DFT results

NiTi in Pnma, no. 62 was studied in DFT-PBEsol (remark: doubtful), where its phonon-limited resistivity at 300 K equals 77.6 μΩ cm. In experiments on NiTi (phase not stated), the resistivity is 100 μΩ cm. AgPdMg<sub>2</sub> in Fm-3m, no. 225 was studied in DFT (r2SCAN), where its phonon-limited resistivity at 300 K equals 4.2 μΩ cm. MoNbTiSi in P4mm, no. 99 (using the TiNbMoGa cell parameters) was studied in DFT-PBEsol, where its phonon-limited resistivity at 300 K equals 38.1 μΩ cm. ZnPd<sub>2</sub>Sc<sub>2</sub> in Immm, no. 71 was studied in DFT-PBEsol, where its phonon-limited resistivity at 300 K equals 25.7 μΩ cm. Zn<sub>2</sub>IrMg in I4/mmm, no. 139 was studied in DFT-PBEsol, where its phonon-limited resistivity at 300 K equals 11.8 μΩ cm. NbH in Cccm was studied in DFT-PBEsol, where its phonon-limited resistivity at 300 K equals 8.9 μΩ cm. Within DFT-PBEsol, Ti2ZrMo2 in R-3m is found to have a phonon-limited resistivity at 300 K of 54.8 μΩ cm. Within DFT-PBEsol, V2WMoSi4 in Pmm2 is found to have a phonon-limited resistivity at 300 K of 23.8 μΩ cm. Within DFT-PBEsol, InPtRh<sub>2</sub> in I4/mmm, no. 139 is found to have a phonon-limited resistivity at 300 K of 48.2 μΩ cm. Within DFT-PBEsol, CuAuZr in P-6m2, no. 187 is found to have a phonon-limited resistivity at 300 K of 22.6 μΩ cm. Within DFT (r2SCAN), YZnIn5 in P4/mmm is found to have a phonon-limited resistivity at 300 K of 22.0 μΩ cm. Zr<sub>3</sub>Sc in Pmm2, no. 25 was studied in DFT (r2SCAN), where its phonon-limited resistivity at 300 K equals 58.0 μΩ cm. Within DFT (r2SCAN), YCu3Si2 in Cmmm is found to have a phonon-limited resistivity at 300 K of 13.4 μΩ cm. Within DFT-PBEsol, V<sub>7</sub>Ge in Pm-3, no. 200 is found to have a phonon-limited resistivity at 300 K of 95.8 μΩ cm. Zr2NbMo5 in C2/m was studied in DFT (r2SCAN), where its phonon-limited resistivity at 300 K equals 11.5 μΩ cm. Within DFT-PBEsol, NbWTa<sub>2</sub>C<sub>2</sub> in Pm, no. 6 is found to have a phonon-limited resistivity at 300 K of 16.2 μΩ cm.